Simulation summary

compound & case & method & remark & result \\
\hline
(101)-oriented SiO$_2$ in the alpha-cristobalite phase with 4.9 surface F atoms per nm² & etch step (*O)3SiF + CF2(g) → (*O)2SiF-CF2-*O (CF2 inserting into the Si-O back bond), simulation cell of 1.63 nm² & transition-state theory on HSE06-D3(BJ)//r2SCAN+rVV10 with a CCSD(T) cluster correction & r2SCAN+rVV10 missed its lab check on barriers & log10 of the rate of crossing the barrier in s⁻¹ (from the gas at 1 Torr, per free site, 25 °C) -12.4; log10 of the rate of crossing the barrier in s⁻¹ (from the gas at 1 Torr, per free site, 250 °C) -6.7; log10 of the rate of crossing the barrier in s⁻¹ (from the gas at 1 Torr, per free site, 600 °C) -3.4; log10 of the rate constant of crossing the barrier in s⁻¹ (from the adsorbed state, 25 °C) -5.0; log10 of the rate constant of crossing the barrier in s⁻¹ (from the adsorbed state, 250 °C) 1.6 \\
Si(001)-2×1, clean, simulated with four surface dimers per cell & reaction SiH4(g) → SiH3* + H* (dissociative adsorption) at the two atoms of one dimer (bare Si and bare Si), A = 1.18 nm² per surface cell & transition-state theory on r2SCAN+rVV10 & this method missed its lab check on barriers & log10 of the rate of crossing the barrier in s⁻¹ (from the gas at 1 Torr, per free site, 400 °C) 3.8; log10 of the rate of crossing the barrier in s⁻¹ (from the gas at 1 Torr, per free site, 600 °C) 3.6; log10 of the rate of crossing the barrier in s⁻¹ (from the gas at 1 Torr, per free site, 800 °C) 3.5; log10 of the rate of crossing the barrier in s⁻¹ (from the gas at 1 Torr, per free site, 1000 °C) 3.5; log10 of the rate constant of crossing the barrier in s⁻¹ (from the adsorbed state, 400 °C) 10.4; log10 of the rate constant of crossing the barrier in s⁻¹ (from the adsorbed state, 600 °C) 10.7 \\